Simulation summary

With DD-PBE0 on HSE06 geometries, we obtain for the (P_N + Li_Ga) complex in wurtzite gallium mononitride (charge -1, spin 1/2, about C3v symmetry, nucleus: N with 4 Ga at 1.95 to 1.96 Å, 3.4 Å from the atom with the most spin, mean of 3 alike) an isotropic hyperfine parameter A_iso of ¹⁴N of 4.75 MHz, a ¹⁴N anisotropic hyperfine constant b (A∥ = a + 2b) of 1.77 MHz, a ¹⁴N quadrupole coupling constant e²qQ/h of 0.25 MHz and a Voronoi atomic spin population ρ of 0.033 electrons. With ωB97M-V/SMD//B3LYP-D4 with no outer waters, we obtain for [TeO2(C2H4NO2)2(OH)]⁻ in aqueous solution (distorted octahedral, singlet, ligand bound by 2 amine N and 1 carboxyl O; ligand, in any protonation state: glycinate) an IAO charge on Te of 2.64 e, a mean intrinsic atomic orbital charge per glycinate ligand of -0.45 e, an average IAO charge per oxo ligand of -1.12 e, a q_IAO(OH ligand) of -0.49 e and a net atomic charge of the most positive H from IAO population analysis of 0.412 e. With PBEsol ΔSCF on r²SCAN+rVV10 geometries, we obtain for a surface O atom (bonded to 2 Ga, and to Si of the adsorbate; 0.9 Å above the adsorbate-free surface's top heavy atom) beside reacted SiHMe3 (split into C3H9Si (on O) and H (on Ga)) on clean β-Ga2O3(010) surface (surface coverage 0.73 nm⁻²) (remark: its lab check passed, but had no case like this; the surface is metastable, as it has a lower form; other products may be lower) an E_B(O 1s) (adsorbate-free surface E_vac = 0, calibrated to one experimental line) of 537.45 eV and an O 1s chemical shift referenced to the substrate's own O 1s line of 1.03 eV. With r²SCAN ΔSCF on r²SCAN+rVV10 geometries, we obtain for a C atom (bonded to 2 H, O and C) of intact adsorbed EtOH on amorphous Si3N4 surface bearing 4.3 F nm⁻² and 4.3 NH nm⁻² (surface coverage 0.86 nm⁻²) (remark: its lab check passed, but had no case like this; one small patch, and a learned potential made the glass; the surface is metastable, as it has a lower form) an E_B(C 1s) (adsorbate-free surface E_vac = 0, calibrated to one experimental line) of 292.21 eV. Calculations on Cl on O's site next to F on O's site in monoclinic ZrO2 [P21/c] (charge +1, spin 1/2, on the O site with 3 Zr at a mean 2.09 Å and the O site with 3 Zr at a mean 2.09 Å, about C1 symmetry, nucleus: Zr with 7 O at 2.05 to 2.26 Å, 3.23 Å from the atom with the most spin) with r²SCAN on HSE06 geometries (remark: hardly checked against measurements for such a metal; the orbital term is left out, and may be large; the isotropic part lacks core polarization; in a test radical the isotropic part was over 25% off the all-electron value) yield a b(⁹¹Zr) (axial hf coupling, A∥ = a + 2b) of -0.95 MHz. With RPBE ΔSCF on r²SCAN+rVV10 geometries, we obtain for an F atom (in F5W; bonded to W) of the adsorbed product of the step N-H* + WF6 → N-WF5* + HF on TiN(111), with a full layer of NH in the places of the next N (coverage 1.08 per nm²) (remark: not checked against measurements; an idealized termination; the product may have lower forms; a charge-transfer final state, so the main line may lie higher) a BE(F 1s) + Φ(adsorbate-free surface) − BE(F 1s, F bonded to W in WF6 gas) of -7.09 eV. With r²SCAN + Kubo-Greenwood on PBEsol geometries, we obtain for amorphous Mo60Si15C25 (melt-quenched, atoms at rest) (remark: this method missed its lab check on glasses; some light atoms bonded to each other; a learned potential made the glass) a residual electrical resistivity ρ_res of 163 μΩ-cm. Calculations on gaseous NbF5(SMe2) (name: (dimethyl sulfide)pentafluoroniobium) with binary-encounter-Bethe (BEB) theory on Hartree-Fock orbitals with an ωB97M-V threshold (remark: not checked against measurements) yield a rate coefficient for ionization by electron impact (Maxwell–Boltzmann distribution, k_BT_e = 2 eV) of 1.3e-16 m³/s, a rate coefficient for ionization by electron impact (Maxwell–Boltzmann distribution, k_BT_e = 3 eV) of 1.3e-15 m³/s, a rate coefficient for ionization by electron impact (Maxwell–Boltzmann distribution, k_BT_e = 5 eV) of 1.1e-14 m³/s and a rate coefficient for ionization by electron impact (Maxwell–Boltzmann distribution, k_BT_e = 10 eV) of 7.5e-14 m³/s.